First-principles data

According to rev-vdW-DF2, monoclinic NbSTe in Cm (at 1.5 GPa) (remark: doubtful: the average over energy may be far from the value at the Fermi level itself, and can even change the other way) has a density of states within about 0.4 eV of the Fermi level of 0.701 states/eV per atom.

At the LDA level, hexagonal HfWN2 in P-6 (-0.8% biaxial strain in the (10-10) plane) shows a density of states within about 0.4 eV of the Fermi level of 0.152 states/eV per atom, an energy relative to the unstrained cell of 2.821 meV/atom and a mean in-plane stress, positive in tension of -5.170 GPa.

At the rev-vdW-DF2 level, trigonal Sn4S5Se2Te in P3m1 (-1.5% uniaxial strain along [11-20]) shows a density of states within about 0.4 eV of the Fermi level of 0.192 states/eV per atom, an energy relative to the unstrained cell of 1.411 meV/atom and a uniaxial stress, positive in tension of -1.237 GPa.

At the rMS-RPBEl level, hexagonal Zr3VSb2As2 in P-6m2 shows a density of states within about 0.4 eV of the Fermi level of 0.514 states/eV per atom, a spin polarisation near the Fermi level of 18.46 % and a largest spin moment on one atom of 1.845 μB.